Relaxed structures from a DFT study of these cases:
- a Ge vacancy with added 2 H near the interface of pseudomorphic Si0.5Ge0.5 on Si(001)
- a Ge vacancy near the interface of pseudomorphic Si0.5Ge0.5 on Si(001)

They can include metastable forms and reference structures, such as a clean host or a free molecule. Learned potentials proposed many of the starting structures, and made any amorphous part.

A periodic cell (Ge59H2Si180), relaxed in r2SCAN:
241
Lattice="12.174 0 0 0 12.174 0 0 0 33.1968" pbc="T T T"
Ge 7.914 0.612 0.704
Si 11.595 1.834 0.688
Si 3.051 3.039 0.745
Si 6.682 4.286 0.694
Ge 10.349 5.488 0.685
Ge 1.838 6.686 0.733
Si 5.469 7.98 0.707
Ge 9.12 9.178 0.717
Ge 0.63 10.326 0.71
Si 4.272 11.587 0.74
Ge 0.035 0.04 2.121
Si 3.665 1.227 2.126
Ge 7.263 2.471 2.124
Ge 11.008 3.647 2.114
Si 2.427 4.835 2.129
Ge 6.09 6.135 2.079
Ge 9.794 7.338 2.146
Si 1.233 8.519 2.137
Si 4.9 9.783 2.113
Si 8.489 10.983 2.139
Si 1.872 0.641 3.523
Si 5.459 1.814 3.533
Ge 9.139 3.067 3.535
Si 0.637 4.282 3.535
Ge 4.243 5.497 3.518
Si 11.643 7.907 3.535
Ge 3.059 9.178 3.52
Si 6.691 10.391 3.526
Ge 10.329 11.584 3.516
Ge 7.915 6.767 3.556
Si 6.097 0.026 4.921
Si 0.036 6.092 4.902
Si 3.654 7.336 4.906
Si 7.309 8.613 4.926
Ge 11.006 9.737 4.92
Si 2.477 11.039 4.916
Ge 9.745 1.239 5.002
Ge 1.238 2.453 4.955
Ge 4.884 3.641 4.959
Ge 8.514 4.901 4.978
Si 7.876 0.646 6.342
Ge 1.858 6.69 6.323
Ge 5.479 7.945 6.286
Ge 0.655 10.465 6.345
Si 4.276 11.631 6.293
Si 11.591 1.851 6.389
Si 3.054 3.082 6.373
Si 6.71 4.245 6.371
Ge 10.408 5.512 6.362
Ge 9.147 9.162 6.361
Si 7.305 2.438 7.734
Si 11.009 3.661 7.742
Ge 6.081 6.092 7.735
Ge 1.224 8.57 7.729
Ge 4.869 9.814 7.708
Si 0.024 0.084 7.812
Ge 3.672 1.25 7.763
Si 2.478 4.875 7.754
Si 9.732 7.325 7.759
Ge 8.599 11.072 7.793
Si 5.523 1.884 9.141
Ge 9.166 3.042 9.117
Si 4.265 5.467 9.148
Si 7.909 6.748 9.095
Si 1.834 0.657 9.186
Ge 0.652 4.262 9.169
Ge 11.544 7.971 9.162
Ge 3.051 9.181 9.182
Ge 6.72 10.408 9.156
Si 10.429 11.68 9.248
Si 4.895 3.663 10.517
Ge 8.497 4.931 10.468
Si 0.055 6.138 10.52
Si 2.429 11.029 10.545
Ge 6.155 0.098 10.585
Si 1.293 2.454 10.615
Ge 3.668 7.283 10.576
Ge 7.317 8.53 10.56
Si 10.929 9.806 10.567
Ge 9.878 1.366 10.746
Ge 10.349 5.599 11.835
Si 3.13 3.058 11.923
Ge 6.704 4.245 11.95
Ge 0.601 10.409 11.941
Si 7.986 0.659 12.029
Si 1.826 6.65 11.952
Si 5.499 7.895 11.959
Si 9.126 9.208 11.955
Ge 4.254 11.621 11.954
Ge 11.787 2.093 12.291
H 10.702 4.368 12.656
Si 2.422 4.815 13.312
Ge 1.208 8.495 13.328
Ge 4.891 9.729 13.335
Si 0.012 0.02 13.42
Si 3.657 1.261 13.355
Si 7.333 2.439 13.383
Ge 6.036 6.076 13.397
Ge 9.667 7.353 13.351
Si 8.567 10.995 13.362
H 10.239 3.473 14.196
Si 0.544 3.975 14.449
Ge 1.874 0.545 14.772
Ge 5.485 1.822 14.777
Si 4.186 5.42 14.772
Si 7.887 6.643 14.78
Ge 11.538 7.89 14.778
Ge 3.066 9.046 14.775
Ge 6.738 10.37 14.764
Si 10.372 11.538 14.758
Si 9.012 3.029 14.899
Ge 12.114 5.855 15.981
Ge 1.197 2.422 16.137
Ge 9.701 1.162 16.194
Si 4.834 3.649 16.167
Si 8.437 4.86 16.211
Si 3.626 7.206 16.17
Ge 7.297 8.473 16.179
Si 10.939 9.737 16.171
Ge 2.46 10.887 16.215
Si 6.077 12.159 16.192
Si 3.043 3.026 17.543
Si 10.311 5.412 17.514
Si 1.769 6.584 17.464
Si 5.428 7.861 17.549
Si 7.868 0.559 17.584
Si 11.55 1.797 17.56
Si 6.63 4.252 17.562
Si 9.142 9.11 17.556
Si 0.571 10.309 17.556
Si 4.289 11.537 17.578
Si 3.638 1.194 18.907
Si 7.273 2.416 18.91
Si 10.926 3.617 18.91
Si 2.41 4.836 18.902
Si 6.05 6.066 18.932
Si 9.746 7.261 18.884
Si 1.175 8.438 18.854
Si 4.858 9.693 18.917
Si 8.499 10.914 18.93
Si 12.159 12.144 18.914
Si 3.004 9.078 20.236
Si 1.812 0.581 20.268
Si 5.456 1.806 20.277
Si 9.104 3.016 20.273
Si 0.584 4.23 20.265
Si 4.227 5.455 20.282
Si 7.909 6.667 20.256
Si 11.553 7.87 20.265
Si 6.679 10.299 20.287
Si 10.33 11.541 20.276
Si 9.719 1.193 21.636
Si 1.2 2.409 21.629
Si 4.848 3.631 21.639
Si 8.507 4.848 21.631
Si 12.162 6.055 21.635
Si 3.627 7.283 21.634
Si 7.301 8.482 21.639
Si 10.946 9.707 21.624
Si 2.413 10.914 21.612
Si 6.069 12.144 21.628
Si 7.894 0.584 22.994
Si 11.548 1.807 22.993
Si 3.022 3.022 22.995
Si 6.68 4.244 22.994
Si 10.333 5.456 22.995
Si 1.808 6.675 23
Si 5.464 7.886 22.99
Si 9.124 9.105 22.996
Si 0.593 10.325 22.989
Si 4.24 11.533 22.98
Si 3.637 1.192 24.346
Si 4.861 9.718 24.349
Si 7.293 2.416 24.353
Si 10.945 3.634 24.358
Si 2.423 4.851 24.359
Si 6.074 6.068 24.359
Si 9.733 7.284 24.36
Si 1.204 8.506 24.358
Si 8.513 10.936 24.355
Si 12.161 12.155 24.352
Si 1.814 0.597 25.714
Si 5.464 1.809 25.709
Si 9.119 3.028 25.718
Si 0.596 4.252 25.721
Si 4.25 5.462 25.72
Si 7.904 6.681 25.719
Si 11.555 7.902 25.724
Si 3.035 9.118 25.713
Si 6.685 10.332 25.714
Si 10.337 11.553 25.718
Si 9.734 1.207 27.083
Si 1.213 2.429 27.078
Si 4.865 3.636 27.077
Si 8.516 4.856 27.082
Si 12.168 6.08 27.086
Si 3.644 7.294 27.076
Si 7.298 8.51 27.079
Si 10.949 9.732 27.085
Si 2.431 10.949 27.073
Si 6.08 12.163 27.074
Si 7.903 0.604 28.44
Si 11.564 1.824 28.442
Si 3.04 3.041 28.442
Si 6.69 4.25 28.443
Si 10.341 5.473 28.445
Si 1.822 6.696 28.445
Si 5.47 7.903 28.436
Si 9.12 9.128 28.445
Si 0.608 10.349 28.438
Si 4.255 11.563 28.437
Si 0.012 0.003 29.804
Si 3.652 1.218 29.803
Si 7.299 2.427 29.81
Si 10.961 3.65 29.807
Si 2.441 4.873 29.805
Si 6.08 6.08 29.801
Si 9.73 7.302 29.805
Si 1.219 8.531 29.803
Si 4.868 9.734 29.791
Si 8.517 10.96 29.806
Si 1.838 0.611 31.177
Si 5.467 1.835 31.176
Si 9.131 3.042 31.165
Si 0.621 4.26 31.165
Si 4.261 5.485 31.179
Si 7.898 6.7 31.166
Si 11.561 7.923 31.154
Si 3.051 9.139 31.165
Si 6.684 10.354 31.159
Si 10.355 11.578 31.154
Si 6.061 -0.001 32.524
Si 9.772 1.23 32.527
Si 1.244 2.444 32.541
Si 8.492 4.864 32.516
Si 0.012 6.1 32.499
Si 3.674 7.327 32.534
Si 7.282 8.532 32.523
Si 10.958 9.755 32.506
Si 2.478 10.966 32.538
Si 4.855 3.66 32.551

A periodic cell (Ge59H2Si180), relaxed in r2SCAN:
241
Lattice="12.174 0 0 0 12.174 0 0 0 33.1968" pbc="T T T"
Ge 7.902 0.583 0.709
Si 11.582 1.804 0.692
Si 6.664 4.252 0.687
Ge 10.337 5.457 0.679
Ge 1.826 6.656 0.728
Si 5.458 7.951 0.702
Ge 9.112 9.149 0.711
Ge 0.622 10.297 0.715
Si 4.261 11.558 0.743
Si 3.034 3.005 0.751
Ge 0.013 0.002 2.128
Si 3.636 1.184 2.135
Ge 7.235 2.438 2.125
Ge 10.982 3.612 2.113
Si 2.4 4.801 2.126
Ge 6.059 6.092 2.068
Ge 9.772 7.3 2.138
Si 1.217 8.478 2.137
Si 4.883 9.744 2.112
Si 8.474 10.942 2.138
Si 1.845 0.58 3.541
Si 5.428 1.773 3.535
Ge 9.113 3.022 3.535
Si 0.611 4.236 3.533
Ge 4.213 5.457 3.515
Ge 7.887 6.704 3.534
Si 11.621 7.856 3.526
Ge 3.046 9.123 3.523
Si 6.678 10.336 3.522
Ge 10.308 11.533 3.525
Si 0.001 6.041 4.9
Si 3.629 7.282 4.923
Si 7.273 8.529 4.908
Ge 10.975 9.668 4.919
Si 2.441 10.957 4.933
Si 6.071 12.144 4.903
Ge 9.708 1.188 5.001
Ge 1.204 2.403 4.954
Ge 4.838 3.602 4.959
Ge 8.48 4.851 4.977
Si 7.834 0.59 6.336
Ge 1.815 6.636 6.326
Ge 5.463 7.872 6.306
Ge 9.109 9.046 6.335
Si 4.259 11.558 6.273
Si 11.559 1.786 6.385
Si 3.009 3.035 6.381
Si 6.666 4.198 6.362
Ge 10.377 5.447 6.364
Ge 0.617 10.349 6.371
Ge 3.66 1.18 7.722
Si 7.247 2.393 7.722
Si 10.972 3.593 7.741
Ge 4.831 9.744 7.709
Ge 8.527 10.945 7.714
Si 2.418 4.832 7.763
Ge 6.065 6.02 7.774
Si 9.704 7.238 7.788
Ge 1.148 8.443 7.809
Si 12.167 12.171 7.781
Si 1.835 0.566 9.123
Si 5.464 1.844 9.141
Ge 9.104 2.998 9.088
Si 4.205 5.428 9.147
Si 10.363 11.486 9.119
Ge 0.59 4.212 9.195
Si 7.906 6.661 9.151
Ge 3.011 9.115 9.187
Ge 6.681 10.344 9.154
Ge 11.473 7.772 9.299
Ge 9.718 1.125 10.504
Si 1.293 2.354 10.513
Si 4.78 3.622 10.514
Si 2.399 10.971 10.531
Ge 6.101 0.048 10.572
Ge 8.506 4.84 10.563
Ge 3.612 7.23 10.592
Ge 7.287 8.473 10.574
Si 10.901 9.71 10.565
Si 12.074 5.895 10.76
Ge 11.629 1.712 11.843
Ge 6.597 4.219 11.912
Ge 0.582 10.354 11.933
Ge 4.208 11.597 11.944
Si 7.934 0.618 11.994
Si 3.022 3.029 11.95
Si 1.768 6.603 11.991
Si 5.454 7.87 11.97
Si 9.108 9.157 11.962
Ge 10.204 5.196 12.275
H 11.221 2.987 12.578
Si 3.669 1.264 13.341
Si 7.351 2.467 13.326
Ge 1.207 8.479 13.344
Ge 4.881 9.73 13.335
Si 8.564 10.981 13.346
Si 2.436 4.835 13.369
Ge 6.053 6.078 13.408
Ge 9.67 7.31 13.383
Si 0.004 12.161 13.373
H 11.676 3.829 14.185
Si 9.181 3.341 14.497
Ge 1.847 0.645 14.736
Si 10.36 11.616 14.73
Ge 5.508 1.869 14.755
Si 4.213 5.465 14.793
Si 7.87 6.737 14.81
Ge 11.522 7.975 14.799
Ge 3.058 9.092 14.786
Ge 6.729 10.415 14.754
Si 0.722 4.304 14.873
Ge 9.79 1.42 15.967
Si 8.534 4.918 16.114
Si 6.112 0.053 16.17
Ge 1.296 2.474 16.24
Si 4.893 3.696 16.169
Ge 0.03 6.126 16.218
Si 3.66 7.273 16.192
Ge 7.298 8.558 16.201
Si 10.947 9.838 16.172
Ge 2.459 10.977 16.188
Si 7.959 0.71 17.459
Si 11.563 1.879 17.533
Si 6.724 4.302 17.51
Si 10.325 5.496 17.541
Si 3.137 3.076 17.598
Si 1.865 6.739 17.597
Si 5.455 7.928 17.567
Si 9.163 9.188 17.555
Si 0.592 10.389 17.557
Si 4.314 11.605 17.558
Si 12.168 0.049 18.9
Si 3.698 1.239 18.936
Si 7.327 2.478 18.88
Si 10.958 3.687 18.91
Si 2.467 4.898 18.936
Si 6.11 6.11 18.905
Si 9.755 7.34 18.9
Si 1.228 8.57 18.924
Si 4.879 9.77 18.916
Si 8.548 11.042 18.863
Si 6.725 10.396 20.242
Si 1.834 0.645 20.26
Si 5.521 1.856 20.278
Si 9.138 3.073 20.27
Si 0.619 4.287 20.269
Si 4.291 5.506 20.285
Si 7.931 6.731 20.265
Si 11.577 7.935 20.273
Si 3.052 9.178 20.283
Si 10.354 11.605 20.268
Si 6.111 0.025 21.633
Si 9.745 1.248 21.636
Si 1.226 2.462 21.632
Si 4.894 3.677 21.641
Si 8.534 4.901 21.63
Si 0.014 6.111 21.635
Si 3.669 7.339 21.632
Si 7.324 8.564 21.616
Si 10.961 9.767 21.624
Si 2.437 10.998 21.637
Si 7.928 0.627 23.002
Si 11.575 1.849 22.995
Si 3.057 3.066 22.991
Si 6.715 4.287 23
Si 10.361 5.498 22.994
Si 1.842 6.719 22.992
Si 5.497 7.948 22.985
Si 9.143 9.153 22.993
Si 0.611 10.373 22.992
Si 4.273 11.596 22.989
Si 0.002 0.02 24.358
Si 3.661 1.24 24.355
Si 7.316 2.454 24.36
Si 10.965 3.671 24.358
Si 2.445 4.889 24.353
Si 6.099 6.115 24.352
Si 9.747 7.323 24.355
Si 1.222 8.543 24.352
Si 4.877 9.764 24.351
Si 8.531 10.973 24.362
Si 1.833 0.625 25.714
Si 5.487 1.842 25.717
Si 9.141 3.055 25.722
Si 0.618 4.278 25.717
Si 4.272 5.494 25.713
Si 7.923 6.709 25.719
Si 11.572 7.928 25.718
Si 3.05 9.147 25.711
Si 6.701 10.361 25.718
Si 10.354 11.578 25.724
Si 6.089 0.01 27.078
Si 9.743 1.227 27.087
Si 1.223 2.449 27.078
Si 4.877 3.664 27.078
Si 8.525 4.877 27.083
Si 0.003 6.1 27.082
Si 3.652 7.316 27.073
Si 7.306 8.531 27.08
Si 10.959 9.749 27.085
Si 2.438 10.97 27.073
Si 7.911 0.612 28.443
Si 11.574 1.832 28.443
Si 3.05 3.052 28.44
Si 6.7 4.26 28.446
Si 10.351 5.481 28.444
Si 1.831 6.705 28.442
Si 5.477 7.911 28.436
Si 9.129 9.136 28.445
Si 0.616 10.357 28.438
Si 4.262 11.57 28.437
Si 0.011 0.005 29.805
Si 3.65 1.219 29.801
Si 7.297 2.429 29.812
Si 10.959 3.651 29.808
Si 2.439 4.875 29.803
Si 6.078 6.082 29.803
Si 9.729 7.303 29.804
Si 1.219 8.532 29.802
Si 4.867 9.736 29.791
Si 8.517 10.962 29.808
Si 1.837 0.601 31.178
Si 5.464 1.821 31.175
Si 9.13 3.031 31.165
Si 0.619 4.249 31.164
Si 4.258 5.472 31.179
Si 7.897 6.69 31.165
Si 11.561 7.913 31.152
Si 3.049 9.128 31.164
Si 6.682 10.344 31.16
Si 10.355 11.569 31.157
Si 9.76 1.212 32.53
Si 1.23 2.425 32.544
Si 8.478 4.846 32.514
Si 0 6.082 32.495
Si 3.663 7.309 32.531
Si 7.272 8.515 32.521
Si 10.953 9.738 32.506
Si 2.468 10.949 32.539
Si 6.051 12.155 32.527
Si 4.837 3.635 32.55

A periodic cell (Ge59H2Si180), relaxed in r2SCAN:
241
Lattice="12.174 0 0 0 12.174 0 0 0 33.1968" pbc="T T T"
Ge 7.922 0.586 0.707
Si 11.601 1.808 0.692
Si 3.056 3.015 0.747
Si 6.686 4.259 0.682
Ge 10.357 5.462 0.681
Ge 1.847 6.662 0.731
Si 5.479 7.959 0.703
Ge 9.132 9.153 0.715
Ge 0.645 10.3 0.722
Si 4.281 11.565 0.743
Ge 0.042 0.011 2.13
Si 3.671 1.201 2.13
Ge 7.27 2.448 2.119
Ge 11.015 3.62 2.114
Si 2.434 4.811 2.129
Ge 6.093 6.101 2.064
Ge 9.805 7.307 2.142
Si 1.256 8.485 2.147
Si 4.915 9.757 2.114
Si 8.502 10.951 2.14
Si 1.884 0.599 3.532
Si 5.47 1.787 3.531
Ge 9.148 3.031 3.533
Si 0.647 4.246 3.534
Ge 4.255 5.466 3.516
Ge 7.921 6.713 3.536
Si 11.658 7.864 3.531
Ge 3.093 9.129 3.535
Si 6.71 10.35 3.528
Ge 10.338 11.541 3.527
Si 0.052 6.052 4.904
Si 3.697 7.287 4.936
Si 7.312 8.541 4.909
Ge 11.016 9.68 4.923
Si 2.494 10.986 4.919
Si 6.118 12.17 4.908
Ge 9.751 1.202 5.003
Ge 1.251 2.417 4.956
Ge 4.895 3.615 4.96
Ge 8.528 4.861 4.977
Si 7.883 0.612 6.349
Ge 1.878 6.647 6.322
Ge 5.536 7.869 6.339
Ge 9.145 9.053 6.336
Ge 0.671 10.391 6.346
Si 4.308 11.582 6.273
Si 11.603 1.803 6.385
Si 3.068 3.046 6.372
Si 6.724 4.208 6.372
Ge 10.426 5.458 6.362
Ge 3.707 1.199 7.733
Si 7.308 2.416 7.746
Si 11.027 3.611 7.744
Ge 4.892 9.769 7.701
Ge 8.571 10.957 7.714
Si 0.036 0.017 7.782
Si 2.505 4.843 7.756
Ge 6.18 6.016 7.825
Si 9.756 7.247 7.787
Ge 1.233 8.498 7.757
Si 1.869 0.597 9.129
Ge 9.175 3.021 9.124
Si 10.401 11.5 9.118
Si 5.519 1.856 9.152
Ge 0.669 4.24 9.163
Si 4.294 5.436 9.159
Si 8.044 6.617 9.241
Ge 11.555 7.869 9.207
Ge 3.072 9.158 9.169
Ge 6.735 10.346 9.158
Ge 9.75 1.122 10.511
Si 1.331 2.393 10.52
Si 4.887 3.64 10.544
Si 2.427 10.993 10.532
Ge 6.135 0.048 10.578
Si 0.088 6.057 10.606
Ge 3.732 7.286 10.557
Ge 7.365 8.475 10.576
Si 10.943 9.729 10.555
Ge 8.743 4.809 10.73
Ge 11.66 1.719 11.846
Si 3.077 3.061 11.946
Si 1.898 6.684 11.923
Ge 0.601 10.365 11.929
Ge 4.23 11.609 11.947
Si 7.961 0.601 12.009
Ge 6.727 4.217 11.97
Si 5.532 7.89 11.969
Si 9.163 9.155 11.966
Ge 10.71 5.364 12.29
H 11.231 2.967 12.61
Si 3.636 1.265 13.342
Si 2.412 4.88 13.311
Ge 1.216 8.488 13.33
Ge 4.89 9.73 13.331
Si 7.319 2.399 13.383
Ge 6.058 6.072 13.407
Ge 9.731 7.313 13.393
Si 8.564 10.956 13.358
Si 12.15 12.15 13.372
H 10.218 3.41 14.151
Si 0.393 4.465 14.448
Ge 1.791 0.665 14.718
Ge 5.456 1.833 14.772
Si 4.182 5.467 14.772
Si 7.9 6.673 14.791
Ge 11.529 8.028 14.825
Ge 3.047 9.112 14.777
Ge 6.723 10.388 14.768
Si 10.335 11.592 14.752
Si 8.989 3.041 14.886
Ge 1.033 2.602 15.982
Ge 12.139 6.097 16.137
Si 6.049 0.008 16.191
Ge 9.659 1.197 16.2
Si 4.813 3.684 16.152
Si 8.448 4.888 16.202
Si 3.628 7.273 16.173
Ge 7.296 8.504 16.185
Si 10.921 9.846 16.2
Ge 2.406 10.992 16.181
Si 11.518 1.872 17.529
Si 2.945 3.103 17.455
Si 6.621 4.287 17.548
Si 10.293 5.48 17.542
Si 1.809 6.711 17.545
Si 7.833 0.591 17.587
Si 5.426 7.91 17.554
Si 9.128 9.163 17.565
Si 0.561 10.392 17.569
Si 4.245 11.59 17.562
Si 12.146 0.054 18.905
Si 3.581 1.27 18.855
Si 7.252 2.456 18.905
Si 10.908 3.671 18.912
Si 2.398 4.884 18.898
Si 6.042 6.102 18.926
Si 9.723 7.319 18.904
Si 1.178 8.541 18.898
Si 4.832 9.748 18.909
Si 8.478 10.959 18.938
Si 5.413 1.858 20.247
Si 1.798 0.639 20.265
Si 9.084 3.058 20.27
Si 0.573 4.276 20.264
Si 4.219 5.488 20.278
Si 7.887 6.713 20.265
Si 11.541 7.923 20.272
Si 3.005 9.146 20.266
Si 6.653 10.346 20.285
Si 10.318 11.597 20.266
Si 6.038 0.022 21.612
Si 9.703 1.237 21.635
Si 1.189 2.457 21.632
Si 4.836 3.668 21.639
Si 8.493 4.888 21.631
Si 12.152 6.099 21.635
Si 3.617 7.32 21.632
Si 7.276 8.527 21.642
Si 10.932 9.761 21.622
Si 2.405 10.978 21.624
Si 7.873 0.621 22.982
Si 11.537 1.841 22.992
Si 3.014 3.057 22.999
Si 6.67 4.273 22.994
Si 10.324 5.489 22.993
Si 1.801 6.707 23
Si 5.45 7.916 22.996
Si 9.11 9.144 22.99
Si 0.583 10.364 22.989
Si 4.231 11.577 22.989
Si 8.495 10.97 24.348
Si 12.151 0.014 24.354
Si 3.629 1.228 24.355
Si 7.284 2.445 24.354
Si 10.938 3.665 24.358
Si 2.416 4.882 24.362
Si 6.066 6.095 24.36
Si 9.723 7.317 24.354
Si 1.195 8.537 24.354
Si 4.849 9.749 24.35
Si 1.807 0.618 25.716
Si 5.461 1.831 25.715
Si 9.115 3.047 25.717
Si 0.592 4.272 25.721
Si 4.245 5.481 25.723
Si 7.9 6.701 25.717
Si 11.549 7.923 25.72
Si 3.027 9.138 25.713
Si 6.677 10.351 25.713
Si 10.326 11.574 25.713
Si 6.076 0.004 27.075
Si 9.729 1.224 27.083
Si 1.208 2.446 27.081
Si 4.862 3.654 27.082
Si 8.512 4.873 27.081
Si 12.163 6.098 27.084
Si 3.639 7.311 27.076
Si 7.293 8.526 27.078
Si 10.942 9.75 27.08
Si 2.424 10.965 27.074
Si 7.903 0.608 28.441
Si 11.563 1.828 28.443
Si 3.039 3.046 28.443
Si 6.691 4.256 28.445
Si 10.341 5.479 28.444
Si 1.82 6.702 28.445
Si 5.469 7.909 28.435
Si 9.119 9.134 28.444
Si 0.604 10.355 28.436
Si 4.253 11.567 28.437
Si 0.012 0.005 29.805
Si 3.651 1.218 29.803
Si 7.3 2.428 29.81
Si 10.96 3.652 29.807
Si 2.44 4.875 29.805
Si 6.08 6.083 29.801
Si 9.731 7.305 29.804
Si 1.218 8.534 29.802
Si 4.868 9.736 29.792
Si 8.52 10.962 29.808
Si 1.841 0.602 31.179
Si 5.47 1.823 31.174
Si 9.135 3.031 31.165
Si 0.624 4.25 31.165
Si 4.264 5.477 31.178
Si 7.903 6.692 31.164
Si 11.566 7.914 31.154
Si 3.053 9.131 31.165
Si 6.688 10.345 31.159
Si 10.361 11.568 31.159
Si 9.776 1.216 32.53
Si 1.246 2.43 32.544
Si 4.855 3.643 32.547
Si 8.496 4.851 32.512
Si 0.017 6.087 32.497
Si 3.679 7.316 32.532
Si 7.289 8.52 32.521
Si 10.97 9.741 32.511
Si 2.483 10.954 32.541
Si 6.067 12.16 32.526
